Computed values

[PET-MAD-S 1.6 (machine-learned potential)] La4H11F (space group Cm): formation energy = -0.98 eV/atom
[hybrid DFT (HSE06)] Hg2SnSiAs4 (space group I-4) (remark: doubtful: it includes the strain energy of another functional's geometry): formation energy = -0.07 eV/atom
[hybrid DFT (HSE06)] LiLuTe2 (space group P-3m1): formation energy = -1.47 eV/atom
[OFR2] Ca5Se4Te (space group I4/m) (remark: doubtful: it includes the strain energy of another functional's geometry): formation energy = -2.05 eV/atom
[rVV10] BaMgPt2Al (space group I-4m2) (remark: doubtful: it includes the strain energy of another functional's geometry): formation energy = -0.88 eV/atom
[DFT (PBEsol)] SrAgBi (space group P6_3mc): formation energy = -0.63 eV/atom
[DFT (r2SCAN)] FeCo3Ge (space group Cmcm): formation energy = -0.15 eV/atom
[DFT (PBEsol)] K2H2SeS (space group P1): formation energy = -0.69 eV/atom
[DFT (PBEsol)] CaGa2As2O7 (space group R32): formation energy = -1.86 eV/atom
[DFT-LDA] In7N3P3As (space group Cm) (remark: doubtful: it includes the strain energy of another functional's geometry): formation energy = -0.09 eV/atom
[hybrid DFT (HSE06)] orthorhombic Ba2SiO4 (space group Pnma): formation energy = -3.09 eV/atom; vs observed: formation enthalpy = -2284.9 kJ/mol (298 K)
[DFT-LDA] Mn3Al10 (space group P63/mmc) (remark: doubtful: it includes the strain energy of another functional's geometry): formation energy = -0.26 eV/atom